Calculated properties

With HSE06+SOC, we obtain for free holes in Bi2S6O21 (P-1) (remark: The holes are so heavy that they may hop rather than move in bands, which the calculation assumes) a maximum power factor per unit relaxation time (PF/τ) at 600 K of 2.0 ×10¹⁰ W/(m K² s).

With r²SCAN, we obtain for CoIr (Pmma) a magnitude of the Ir quadrupole coupling constant of 167 MHz and a highest NQR transition frequency for Ir of 87.2 MHz.

Calculations on free holes in ordered Hg0.25Zn0.75O (Pmn2_1) with HSE06+SOC yield a maximum S²σ/τ at room temperature for abs(S) ≥ 100 μV/K of 9.9 ×10¹⁰ W/(m K² s).

Calculations on electrons in C14 HfAl2 (P63/mmc) with HSE06+SOC yield a thermoelectric power (TEP) at room temperature with doping of 1e+20 per cubic centimetre of -15 uV/K.

Calculations on tin vanadium oxide (SnV6O12) (R-3) with HSE06 yield a magnitude of the largest V magnetic moment within atomic spheres of 1.60 Bohr magnetons.

With r²SCAN+SOC, we obtain for barium palladium iridium oxide (BaPdIrO6) (P312) (remark: may be wrong, to judge by measurements) a magnetic anisotropy energy density of 30.2 MJ/m³ and a magnetic anisotropy ΔE of 26 meV per magnetic atom.

With r²SCAN+SOC, we obtain for calcium tungsten nitride (Ca3W2N6) (I4/mmm) (remark: The undoped crystal's own electrons and holes change the coefficient by 10 μV/K or more up to 10²¹ per cm³ at 300 K, up to 10²¹ at 600 K and up to 10²¹ at 900 K, and the second set's often at heavier doping and lower temperature too. Those values hang on the overlap, and on giving electrons and holes the same relaxation time. r2SCAN can close a real gap. HSE06 gives these bands no gap) an undoped c-axis Seebeck coefficient at room temperature of -7 uV/K and an undoped c-axis Seebeck coefficient at 600 K of -15 uV/K.

Calculations on platinum palladium antimonide (Pt2PdSb) (P4/mmm) with r²SCAN yield an electric field gradient Vzz at Pt of -19.5 ×10²¹ V/m² and a quadrupole asymmetry parameter for platinum of 0.14.

Calculations on a missing In atom (v_In) in indium gallium aluminum antimonide (InGaAlSb3) (Imm2) with DD-RSH-CAM yield a (−3/−2) level relative to the valence band maximum of 0.76 eV and a (−3/−2) level's depth below the conduction band minimum of 0.28 eV.

With HSE06+SOC, we obtain for GaN/In0.375Al0.5Ga0.125N on ZnO(0001) (remark: this method failed a lab check: barrier for holes) a VBO (GaN relative to In0.375Al0.5Ga0.125N) of 0.105 eV.

With HSE06+SOC, we obtain for free holes in natroxalate (Na2C2O4) a maximum power factor per unit relaxation time (PF/τ) at 600 K of 29 ×10¹⁰ W/(m K² s) and a maximum power factor per unit relaxation time (PF/τ) at 900 K of 26 ×10¹⁰ W/(m K² s).

Calculations on ordered Ta0.25Nb0.75Ir (Pmma) with r²SCAN yield a quadrupole asymmetry parameter for tantalum of 0.71.

With r²SCAN, we obtain for a neutral missing W atom (v_W) in WRu7 intermetallic (P-6m2) (W-rich limit) (remark: ends as Ru on W's site beside a vacancy of Ru) a Δμ_tot of 0.0 Bohr magnetons.

Calculations on vanadium iron silicide (VFe3Si2) (P-3m1) with r²SCAN+SOC yield a magnetic anisotropy energy density of 0.017 MJ/m³ and a magnetic anisotropy ΔE of 0.0034 meV per magnetic atom.

With r²SCAN, we obtain for Pd4Cu4Au (I4/mmm) an electric field gradient Vzz at Au of -5.15 ×10²¹ V/m², a quadrupole asymmetry parameter for gold of 0.00, a magnitude of the Au quadrupole coupling constant of 68.1 MHz and a highest NQR transition frequency for Au of 34.0 MHz.

Calculations on P-62m Pd2Si(10-10) on P-1 HfZrO4(101) [baddeleyite (-101)] with r²SCAN+rVV10 with HSE06 band edges (remark: this method failed a lab check: a barrier's change between two metals on one substrate) yield an n-type Schottky barrier height of 1.72 eV and a p-type Schottky barrier height of 3.65 eV.

With r²SCAN shifted to the HSE06 gap, we obtain for mercury tantalum fluoride (Hg2Ta2F11) (C2/c) a n at 589 nm of 1.51.

Calculations on Ta2Pd9Au (P4/mmm) with r²SCAN yield a magnitude of the Au quadrupole coupling constant of 55.5 MHz and a highest NQR transition frequency for Au of 27.7 MHz.

Calculations on Ba2Ag2ZnO2Se2 (Cmce) with HSE06+SOC yield an a-axis electrical conductivity per relaxation time σ/τ of the undoped material at 900 K of 2.4e-05 ×10¹⁸ per Ω m s, an intrinsic σ/τ along b at 900 K of 3.4e-05 ×10¹⁸ per Ω m s and an undoped electrical conductivity over relaxation time along the c axis at 900 K of 3.4e-05 ×10¹⁸ per Ω m s.

Calculations on tetragonal ZnSnP2(101) grown on tetragonal CuInS2(101), lattice match 2 with r²SCAN+rVV10 with HSE06 band edges (remark: this method missed its lab check) yield a VBO (ZnSnP2 relative to CuInS2) of 0.48 eV.

Calculations on CB electrons in hafnium phosphide (HfP2) (Pnma) with HSE06+SOC yield a thermoelectric power (TEP) at 900 K with doping of 1e+18 per cubic centimetre of 1 uV/K.

With r²SCAN, we obtain for Ca6Ge2N (P2_1/c) a 4s-projected electron count per Ge site in the occupied bands of 1.7, a VBM-referenced center of mass of the occupied Ge 4s partial DOS of -7.23 eV, a 4p-projected electron count per Ge site in the occupied bands of 4.4, a VBM-referenced center of mass of the occupied Ge 4p partial DOS of -0.86 eV, a 2p-projected electron count per N site in the occupied bands of 4.9 and a VBM-referenced center of mass of the occupied N 2p partial DOS of -2.16 eV.

Calculations on Ba3AgU2S9 (P3m1) with r²SCAN+rVV10 yield an average atomic basin volume of silver from Bader analysis of 16.0 Å3, an average atomic basin volume of barium from Bader analysis of 29.1 Å3, an average atomic basin volume of uranium from Bader analysis of 17.2 Å3 and an average atomic basin volume of sulfur from Bader analysis of 29.2 Å3.

With r²SCAN, we obtain for lanthanum iridium palladium antimonide (La2IrPd3Sb4) (P-4m2) an electric field gradient Vzz at Ir of -11.0 ×10²¹ V/m² and a quadrupole asymmetry parameter for iridium of 0.00.